r²SCAN+rVV10 gives a film of NbAs(001) on Ca2ZnN2(001) (remark: this method failed a lab check: work of separation) a work per unit area to separate the interface into two free surfaces of 1.78 J/m2.
r²SCAN+rVV10 gives a film of TaAs(001) on CaO2(001) (remark: this method failed a lab check: work of separation) a work per unit area to separate the interface into two free surfaces of 5.39 J/m2.
r²SCAN+rVV10 predicts that Ga(010) bonded to NaF(001) (remark: this method failed a lab check: a work of adhesion's change between two substrates) has a reversible work per unit area to separate the interface into two free surfaces of 0.27 J/m2 and a W_ad (capped at 2γ_metal) of 0.27 J/m2.
r²SCAN+rVV10 gives a film of AuSn(10-11) on InSb(100) (remark: this method failed a lab check: work of separation) a work per unit area to separate the interface into two free surfaces of 1.04 J/m2.
r²SCAN+rVV10 predicts that a film of tetragonal YSi2(103) on trigonal GeO2(10-10) (remark: this method failed a lab check: work of separation) has a work per unit area to separate the interface into two free surfaces of 1.71 J/m2.
r²SCAN+rVV10 gives a film of TiN(100) on NbP(001) (remark: the work of separation and contact potential missed their lab checks) a work per unit area to separate the interface into two free surfaces of 1.12 J/m2 and a V_CPD of -1.73 eV.
r²SCAN+rVV10 predicts that a film of NiFe2O4(100) [spinel (110)] on Pb2ZrTiO6(100) [perovskite (110)] has a work per unit area to separate the interface into two free surfaces of 2.52 J/m2 and an interface dipole barrier of 1.87 eV.
r²SCAN+rVV10 predicts that a film of RbDyO2(10-14) on SiO2(110) [I-42d] has a work per unit area to separate the interface into two free surfaces of 1.22 J/m2 and an interface dipole barrier of -1.74 eV.
r²SCAN+rVV10 gives I41/a BaAu2O4(112) on I41/amd ScVO4(101) a work per unit area to separate the interface into two free surfaces of 1.29 J/m2 and an interface dipole barrier of 0.63 eV.
r²SCAN+rVV10 predicts that a film of GdVO4(110) on SiO2(001) [I-42d] has a work per unit area to separate the interface into two free surfaces of 1.12 J/m2 and an interface dipole barrier of -1.33 eV.
r²SCAN+rVV10 predicts that a film of ZrRu(100) on NbP(001) (remark: the work of separation and contact potential missed their lab checks) has a work per unit area to separate the interface into two free surfaces of 4.08 J/m2 and a V_CPD of -0.51 eV.
r²SCAN+rVV10 predicts that a film of HfN(100) on In2O3(100) (remark: this method failed a lab check: work of separation) has a work per unit area to separate the interface into two free surfaces of 1.85 J/m2.
r²SCAN+rVV10 predicts that a film of LaCuOS(001) on Rb2P3(011) has a work per unit area to separate the interface into two free surfaces of 0.97 J/m2 and an interface dipole barrier of 2.55 eV.
r²SCAN+rVV10 gives a film of CoAsS(010) on AlGaAs2(001) [zincblende (100)] a work per unit area to separate the interface into two free surfaces of 1.42 J/m2.
r²SCAN+rVV10 gives I-42m Cu2CdGeTe4(110) on Pn-3m Cu2O(110) a work per unit area to separate the interface into two free surfaces of 0.82 J/m2 and an interface dipole barrier of 0.53 eV.
r²SCAN+rVV10 predicts that a film of NiS(11-20) on GdVO4(110) (remark: this method failed a lab check: work of separation) has a work per unit area to separate the interface into two free surfaces of 0.42 J/m2.
r²SCAN+rVV10 predicts that Cu(111) bonded to LaScO3(010) (remark: this method failed a lab check: a work of adhesion's change between two substrates) has a reversible work per unit area to separate the interface into two free surfaces of 0.74 J/m2, a W_ad (capped at 2γ_metal) of 0.74 J/m2 and a Young contact angle θ_Y of 127 deg.
r²SCAN+rVV10 gives Pd(111) bonded to rutile-structured TiO2(110) (remark: this method failed a lab check: a work of adhesion's change between two substrates) a reversible work per unit area to separate the interface into two free surfaces of 0.84 J/m2, a W_ad (capped at 2γ_metal) of 0.84 J/m2 and a Young contact angle θ_Y of 124 deg.
r²SCAN+rVV10 gives P63/mmc WS2(0001) on P3121 GeO2(10-10) a work per unit area to separate the interface into two free surfaces of 0.26 J/m2, a shortest distance across the interface of 3.13 Å and an interface dipole barrier of -0.07 eV.
r²SCAN+rVV10 gives a film of SrSn2As2(0001) on trigonal SiO2(10-10) (remark: this method failed a lab check: work of separation) a work per unit area to separate the interface into two free surfaces of 0.44 J/m2.
r²SCAN+rVV10 gives a film of TiGa3(001) on InP(100) (remark: this method failed a lab check: work of separation) a work per unit area to separate the interface into two free surfaces of 2.15 J/m2.
r²SCAN+rVV10 gives In(101) bonded to α-cristobalite-structured SiO2(001) (remark: this method failed a lab check: a work of adhesion's change between two substrates) a reversible work per unit area to separate the interface into two free surfaces of 0.17 J/m2, a W_ad (capped at 2γ_metal) of 0.17 J/m2 and a Young contact angle θ_Y of 132 deg. When In on SiO2 is measured, the work of adhesion is 0.208 J/m² (429 K, liquid metal, in ultrahigh vacuum, sessile drop).
r²SCAN+rVV10 predicts that I41md NbAs(001) on P63/mmc C(0001) (remark: the work of separation and contact potential missed their lab checks) has a work per unit area to separate the interface into two free surfaces of 0.38 J/m2, a shortest distance across the interface of 3.44 Å and a V_CPD of 0.17 eV.
r²SCAN+rVV10 predicts that Li(110) on VC(110) (rock salt structure) has a reversible work per unit area to separate the interface into two free surfaces of 2.67 J/m2, a W_ad (capped at 2γ_metal) of 1.10 J/m2 and a Young contact angle θ_Y of 0 deg.
r²SCAN+rVV10 predicts that a film of SiO2(100) [I-42d] on KTbS2(10-14) has a work per unit area to separate the interface into two free surfaces of 0.55 J/m2 and an interface dipole barrier of 2.00 eV.
r²SCAN+rVV10 gives a film of CoSi2(111) on Si(111) (remark: this method failed a lab check: work of separation) a work per unit area to separate the interface into two free surfaces of 2.91 J/m2.
r²SCAN+rVV10 gives a film of CoSi(100) on NbAs(001) (remark: the work of separation and contact potential missed their lab checks) a work per unit area to separate the interface into two free surfaces of 2.18 J/m2 and a V_CPD of 0.14 eV.
r²SCAN+rVV10 gives R32 Ni3Se2(10-11) on I41md NbP(001) (remark: the work of separation and contact potential missed their lab checks) a work per unit area to separate the interface into two free surfaces of 1.43 J/m2 and a V_CPD of 0.06 eV.
r²SCAN+rVV10 gives a film of Y4C5(010) on hexagonal GaN(0001)A (remark: this method failed a lab check: work of separation) a work per unit area to separate the interface into two free surfaces of 2.99 J/m2.
r²SCAN+rVV10 predicts that Zn(0001) bonded to Mo2C(101) has a reversible work per unit area to separate the interface into two free surfaces of 2.41 J/m2, a W_ad (capped at 2γ_metal) of 1.15 J/m2 and a Young contact angle θ_Y of 0 deg.
r²SCAN+rVV10 gives a film of TiIr3(100) on TaAs(001) a work per unit area to separate the interface into two free surfaces of 3.62 J/m2 and a V_CPD of 0.81 eV.
r²SCAN+rVV10 gives Ir(111) bonded to LiTaO3(11−20) (remark: this method failed a lab check: a work of adhesion's change between two substrates) a reversible work per unit area to separate the interface into two free surfaces of 1.32 J/m2, a W_ad (capped at 2γ_metal) of 1.32 J/m2 and a Young contact angle θ_Y of 124 deg.